r2SCAN with HSE06 band edges run on ZnInGaO₄ (R3m), Al replacing Ga (Al_{Ga}) (remark: a further charge may be stable) finished: only thermodynamically stable charge state = 0.00 e
HSE06 run on quartz (SiO₂) (P3₂21), vacancy on the O sublattice (V_{O}), charge -1, spin 1/2, about C1 symmetry, nucleus: O with 2 Si at 1.58 to 1.70 Å, 1.7 Å from the atom with the most spin (remark: a lower, rearranged state exists) finished: isotropic ¹⁷O HFCC = -109 MHz, electron–nuclear dipolar coupling constant T for ¹⁷O (A∥ = A_iso + 2T) = -9.48 MHz, ¹⁷O quadrupole coupling constant = -5.07 MHz, asymmetry of the EFG tensor = 0.33, N↑ − N↓ in the atom's Voronoi cell = 0.078 electrons, site-projected net spin of s character (PAW sphere) = 0.012 electrons